a mean-field microkinetic model on r2SCAN+rVV10//rev-vdW-DF2 (worse than guessing on published processes) run on Ru growth on Ru(0001) by thermal ALD with alternating pulses of Ru(acac)3 and B2H6, doses: 10 Pa for 2 s then 100 Pa for 10 s, with 5 s purges, acac: acetylacetonate (remark: this model missed its lab check; the model has no sink for the precursor's carbon, so any that stays limits growth; no growth of Ru, with solid B13C2 favoured; that may be false, as this functional puts deposition too far uphill) finished: net Ru loading per cycle at T = 100 °C = 0.00 atoms/nm²